Simulation summary

compound, symmetry, system, theory, remark, result
gaseous PH2⁺, -, "singlet, cation of: phosphorus dihydride", ωB97X-D3(BJ), -, center–ligand internuclear distance R(P–H) 1.423 Å; angle between two P–H bonds 92 °
InP, #216, "under (001)[110] shear, all other stress components relaxed", HSE06 on r²SCAN geometries, on a coarse k-mesh that may miss the band edges, E_g at the highest stress reached with r2SCAN 0.00 eV
"ion-pair process e⁻ + GeCl3(OAc)(g) → GeCl3⁻(g) + OAc⁺(g, rearranged) + e⁻", -, -, ωB97M-V//ωB97X-D3(BJ), not checked against measurements, thermodynamic threshold energy at 0 K 7.53 eV
W(CO)6 on Si(111) whose top Si atoms each carry one H, -, 0.87 intact molecules per nm², r²SCAN+rVV10, -, closest nonbonded contact between adsorbate W and surface H 3.71 Å
δ-Al3Pd2, -, r2SCAN-relaxed structure, HSE06, -, ρ₀λ product along a (constant mean free path approximation) 12.8 ×10⁻¹⁶ Ω m²; ρ₀λ product along c (constant mean free path approximation) 19.2 ×10⁻¹⁶ Ω m²; resistivity-mean free path product ρλ in the constant-λ approximation (from the orientationally averaged conductivity) 14.4 ×10⁻¹⁶ Ω m²
amorphous InGaZnO4 of low density (5.24 g/cm³), -, "O atom (bonded to 1 In, 1 Ga and 1 Zn; 3.65 Å from the defect) at interstitial H (charge +1; as a hydroxyl; nearest metals In at 2.6 Å, In at 2.7 Å, In at 2.7 Å, Zn at 2.7 Å and Zn at 3.6 Å)", HSE06 on r²SCAN geometries, such values missed their lab check; a learned potential made the glass, NQCC C_Q for ¹⁷O 5.14 MHz
gaseous Pt(C2H4)(CO)3⁺, -, "doublet, cation of: tricarbonyl(ethylene)platinum", ωB97X-D3(BJ), -, ZPE 2.122 eV
3C-SiC, #216, "Ge_{Si} defect, global-minimum configuration found for each charge state", r2SCAN, not checked against measurements, isotropic elastic dipole in charge state 0 (positive for lattice expansion) 4.2 eV
TiAlN2, I41/amd, "Au migration by the vacancy mechanism, an ordered alloy, on N's site, paired with a vacancy of N", PBEsol on r²SCAN geometries, not checked against measurements; activation energies built on it missed their lab check, E_m in the (001) plane 3.48 eV; upper bound on the 3D migration barrier 3.99 eV; energy of the highest solute–vacancy exchange transition state above the lowest-energy solute–vacancy pair 1.88 eV
Br substituting for one Si atom at a depth of 5.1 Å in Si-terminated PtSi(011), -, indexed with b < a < c, r²SCAN+rVV10 on rescaled rev-vdW-DF2 geometries, the same calculation in rev-vdW-DF2 missed its lab check on pure metals, "substitutional formation energy E_f (μ_Br from gaseous HBr minus 1/2 H2, μ_Si from bulk solid Si) 3.46 eV"
Tm-substituted m-phase ZrO2 (P21/c) with a Tm cation fraction of 18.8% and a compensating O-vacancy fraction of 4.69%, -, "fully relaxed Zr26Tm6O61 supercell, one special quasi-random structure", r²SCAN+rVV10, the monoclinic phase is strongly distorted, "one third of the trace of the static dielectric tensor at fixed strain 20.0; ε_min^S (static, smallest principal value) 18.1; middle eigenvalue of the static dielectric tensor at fixed strain 19.9; largest principal static dielectric constant at fixed strain 21.9"
fcc Ir(100) with one surface Ir vacancy per cell, -, 118 Å² surface cell, r2SCAN, not checked against measurements, k∥-conserving fraction of electron reflection 0.69; fraction of electron reflection that is interband 0.28
GaN (space group P63mc) with 2.08% Ge occupancy of the N sites (9.2×10²⁰ Ge atoms per cm³), -, "periodically doped with neutral impurities, r2SCAN cell parameters from before doping, excluding SOC", r2SCAN, not checked against measurements, "CBM shift upon doping, with host-core alignment 0.086 eV; fraction of spectral weight preserved at the conduction band edge 95 %; atom-projected weight of Ge at the conduction band edge E_C 0.9 %; CBM spin splitting (minority − majority) 0.012 eV"
one antimony atom incorporated on the zirconium sublattice of ZrSi2 at 4.6 Å below the silicon-terminated (021) face, -, axes c < a < b, rev-vdW-DF2, "metastable, as a structure with a displaced host atom lies lower", Sb height above the topmost atoms of the clean surface -4.10 Å; displacement Δr of Sb from its nominal lattice site 0.64 Å; distance from the antimony atom to its nearest silicon neighbor 2.68 Å; AIM atomic charge q_Sb 0.15 e; max. host atom displacement 0.55 Å
Ru, #194, "cleavage through a sheet of Si on Ru sites in the (0001) plane, 1 Si per 4 primitive in-plane unit cells (planar density 3.95 × 10¹⁴ cm⁻²), electrically neutral cell, cleaved between layers initially 2.13 Å apart, Si on the relaxed fracture surface", r2SCAN, -, QTAIM atomic charge q(Si) 0.22 e; closest Si-Ru contact 2.593 Å; Si height above the topmost host atom 0.02 Å
nitrided GeO2 on Ge(001), -, model's 14 Ge atoms bonded to four O in the amorphous GeO2 in a stack, PBEsol on HSE06 geometries, atoms' shifts narrowly missed their lab check; one small model of the interface; includes this model's interface dipole, site-averaged Ge 2p XPS binding energy shift from the mean peak position inside the Ge (initial-state approximation) 0.21 eV; lowest initial-state Ge 2p BE shift with respect to the average line position in the Ge interior 0.03 eV; highest initial-state Ge 2p XPS chemical shift from the mean peak position inside the germanium 0.45 eV
GaAs (F-43m) with Be on 1.56% of the Ga sites (3.4×10²⁰ cm⁻³), -, "periodic array of neutral dopants, at the undoped r2SCAN lattice, no spin-orbit coupling", LAK on r²SCAN geometries, not checked against measurements, Fermi energy measured down from the top of the valence band in the dopant-free host with as many holes and a uniform neutralizing background 0.141 eV
amorphous oxide with a metal composition of In:Ga:Zn = 5:1:3, -, "O atom (bonded to 2 In and 2 Zn; 2.65 Å from the defect) at interstitial H (charge +1; as a hydroxyl; nearest metals Zn at 2.3 Å, In at 2.6 Å, In at 2.7 Å, In at 2.8 Å and In at 2.9 Å)", LAK on r²SCAN geometries, "such values missed their lab check; a learned potential made the glass; the sign means little, as η is near 1", NQCC C_Q for ¹⁷O 2.53 MHz
stack of two identically oriented GaSe monolayers with a lateral offset midway between those of AbbA BccB and AbbA CaaC, -, "bottom-up stacking notation, uppercase anions", LDA, not checked against measurements, sliding energy measured from the AbbA BccB registry 14.63 meV per unit cell; interlayer separation measured between the facing planes of atoms 3.240 Å
densified amorphous SiO2, -, "one Ar atom, at one cell's lowest site, centred 2.77 Å from the nearest atom of the undisturbed glass, closest contact Ar to O 2.89 Å", rev-vdW-DF2 on r²SCAN+rVV10 geometries, not checked against measurements; the glass is a bond-switching model, "dissolution energy (referenced to the free gas, negative if favorable) 0.12 eV"
clean monoclinic HfO2(-111) surface, -, "F atom (bonded to Hf of the surface) of reacted SiF4 (split into F3Si (on Hf and O) and F (on Hf)), surface concentration Γ = 0.76 nm⁻²", HSE06 ΔSCF on r²SCAN+rVV10 geometries, "its lab check passed, but had no case like this; other products may be lower", "F 1s BE (vs. E_vac of the adsorbate-free surface, one-point calibration to experiment) 689.16 eV"
amorphous In-Ga-Zn oxide (In:Ga:Zn = 2:1:2), -, "O atom (bonded to 2 In and 1 Ga; to 3 In and 1 Ga without the defect; 3.55 Å from the defect) at interstitial H (charge +1; as a hydroxyl; nearest metals Ga at 2.3 Å, Zn at 2.5 Å, In at 2.5 Å, Ga at 2.6 Å and Zn at 2.9 Å)", LAK on r²SCAN geometries, such values missed their lab check; a learned potential made the glass, NQCC C_Q for ¹⁷O -4.27 MHz
α-Al2O3, R-3c, "As on O's site, charge +5, As relaxed off the site, like an interstitial beside a vacancy, no free-carrier scattering, averaged over directions", r²SCAN + T-matrix and Boltzmann transport, this method missed its lab check on dopants that give free carriers; the defect's scattering is probably a little low, defect density required to reduce the lattice thermal conductivity by 10% at 300 K 1e+19 cm^-3; defect density required to reduce the lattice thermal conductivity by 50% at 300 K 1.3e+20 cm^-3
a free-standing (100) film of 4 cation layers cut from polar orthorhombic (Pca21) ZrO2, -, "polar axis c, bare", r²SCAN+rVV10, not checked against measurements; it may have no barrier to the lower form; only metastable, "polar displacement at the film centre normalised to bulk, projected on the bulk polarisation direction 66 %; absolute in-plane polar displacement of the cations with respect to the anions at mid-film 0.197 Å; magnitude of the relative cation–anion displacement along the surface normal in the middle of the slab 0.019 Å"
gas-phase ZrCl(NH2) fragmenting into Zr(NH2) and atomic chlorine, -, -, PBE0-D3(BJ)//ωB97X-D3(BJ), not checked against measurements; a ground state's spin is unsure, "bond strength (BDE, 0 K) 5.35 eV"
one N atom replacing one O atom in amorphous In-Ga-Zn oxide (In:Ga:Zn atomic ratio 4:2:3), -, "parent site O, CN = 3: Ga (1.85 Å), Zn (1.87 Å), In (2.14 Å)", r2SCAN, "a learned potential made the glass; not checked against measurements, and a related check on crystals missed; the RPA puts such levels lower in energy; one site in one model", (+/-) CTL below the CBM 0.57 eV
perovskite-structured GdAlO3, -, "equilibrium Pnma lattice, pseudocubic a, b, c from shortest to longest, single domain under constant strain at 0 K", LDA, not checked against measurements, "effective k value along c over ±1 MV/cm 17.0; induced polarization ΔP_c (E ∥ c, 1 MV/cm) 1.42 μC/cm2; volumetric capacitive energy density at 1 MV cm⁻¹ along c 0.71 J/cm³"
wurtzite BeO, -, Zr_{Be} defect, r2SCAN, -, "nearest-neighbour Zr–O distance, charge state -1 2.03 Å; Δr(Zr) from the lattice site, q = -1 0.48 Å; nearest-neighbour Zr–O distance, charge state -2 2.05 Å; Δr(Zr) from the lattice site, q = -2 0.51 Å; nearest-neighbour Zr–O distance, charge state -4 2.04 Å; Δr(Zr) from the lattice site, q = -4 0.38 Å"
β-Si3N4, -, "Re_{Si} defect, total spin moment of 1 μB in the -4 charge state and 2 μB in the -5 charge state, with a metastable structure in the -4 charge state", DD-r²SCAN, one charge is never the lowest (negative U); a lower electronic state was found; an unsure charge correction; such values missed their lab check, full width at half maximum of the emission band at 0 K for electron capture at charge -4 0.51 eV; luminescence band width at 0 K for capture of a hole by the defect with charge -5 0.50 eV
gas-phase reaction FeCpCl(CO)2 → FeCl(CO)2 + Cp, -, -, a collision-limit estimate on ωB97M-V//PBE0-D3(BJ), "not checked against measurements; unsure, as CCSD(T) disagrees; a ground state's spin is unsure", log₁₀ of the upper-bound high-pressure-limit rate coefficient in s⁻¹ at 200 °C -6.6; log₁₀ of the upper-bound high-pressure-limit rate coefficient in s⁻¹ at 300 °C -1.6; log₁₀ of the upper-bound high-pressure-limit rate coefficient in s⁻¹ at 400 °C 1.9
Ge–O bond cleavage in GeCl(OH)2-OGeH3 (a cluster model of GeO2) by H3PO4 in aqueous solution, -, "1 M etchant, 3 more waters treated explicitly, associative channel", LC-ωPBE-D3(BJ)/SMD//B3LYP-D4, "this method missed its lab check; the change with temperature is unreliable; rough, as its top isn't a saddle", decadic logarithm of the Eyring–Polanyi rate per bond in s⁻¹ at 80 °C with etchant at 1 mol dm⁻³ 4.9; decadic logarithm of the Eyring–Polanyi rate per bond in s⁻¹ at 160 °C with etchant at 1 mol dm⁻³ 4.2
"brookite TiO2(001) (Pbca, free-standing slab, 2 cation layers)", -, "hkl relative to a 9.2 Å × 5.4 Å × 5.1 Å cell, unpassivated", r²SCAN+rVV10, "not checked against measurements; the film left that phase as it relaxed, and what it became depends on the search", average metal–oxygen bond distance for surface O bonded to 2 cations 1.81 Å; avg. Bader charge of surface O (CN = 2) -1.09 e